Calculated properties

Within transition-state theory on ωB97M-V//r2SCAN+rVV10, the reaction Mo(CO)6 → Mo(CO)5* + CO on β-Si3N4(0001) with 6.0 Cl and 6.0 NH per nm² (1.50 nm² cell, gas at 10 Pa) (remark: r2SCAN+rVV10 missed its lab check on sticking probabilities) is found to have an activation energy for reaction out of the adsorbed state from the Arrhenius equation at 250 °C of 1.44 eV, a log10 k_fwd (k_fwd in s⁻¹, adsorbed reactant) at 250 °C of -0.4, a log10(k_rev/s⁻¹) at 250 °C of 7.7 and a log10 γ (γ = reaction probability per collision) at 250 °C of -13.9.
Within transition-state theory on r2SCAN+rVV10, the reaction O-H* + MoCl5 → O-MoCl4* + HCl at a full inhibitor layer of trimethoxy(propyl)silane (bound by Si(nPr)(OMe)3 + H* → SiC5H13O2* + CH4O; 2.8 per nm²), less one molecule per cell, on OH-terminated amorphous SiO2 (4.1 OH nm⁻²) (1.45 nm² periodic slab, gas held at 10 Pa) (remark: not checked against measurements; one patch of a glass that a learned potential made; the slab has a lower form; with estimated vibrations) is found to have an activation energy for reaction out of the adsorbed state from the Arrhenius equation at 400 °C of 1.04 eV, a log10 of the prefactor of the reaction from the adsorbed state in s⁻¹ at 400 °C of 13.2, a log10 k_fwd (k_fwd in s⁻¹, adsorbed reactant) at 400 °C of 5.4, a log10(k_rev/s⁻¹) at 400 °C of 9.3, an Arrhenius desorption energy E_des of the gaseous product, T = 400 °C of 0.21 eV and a log10 A (s⁻¹) for desorption of the gaseous product at 400 °C of 14.3.
Within transition-state theory on optB88-vdW//r2SCAN+rVV10, the reaction Mo(C6H6)2 → C12H11Mo* + H* (by C-H scission) at a full inhibitor layer of (dimethylamino)trimethylsilane (bound by SiMe3(NMe2) → SiC5H14N* + ½ H2; 2.0 per nm²) on bare W(110) (1.48 nm² cell, gas at 10 Pa) (remark: not checked against measurements; the inhibitors move aside, over an unknown barrier; with estimated vibrations) is found to have an activation energy for reaction out of the adsorbed state from the Arrhenius equation at 250 °C of 1.55 eV and a log10 k_fwd (k_fwd in s⁻¹, adsorbed reactant) at 250 °C of -3.0.
Within transition-state theory on HSE06-D3(BJ)//r2SCAN+rVV10, the reaction O-H* + AlMe3 → O-AlMe2* + CH4 (AlMe3 = trimethylaluminium) on OH-terminated amorphous HfO2 (6.7 OH nm⁻²) (1.19 nm² periodic slab, gas held at 10 Pa) (remark: r2SCAN+rVV10 missed its lab check on sticking probabilities; one patch of a glass that a learned potential made) is found to have an activation energy for reaction out of the adsorbed state from the Arrhenius equation at 250 °C of 0.38 eV, a log10 k_fwd (k_fwd in s⁻¹, adsorbed reactant) at 250 °C of 9.5, a log10(k_rev/s⁻¹) at 250 °C of -8.2 and a log10 γ (γ = reaction probability per collision) at 250 °C of 0.0.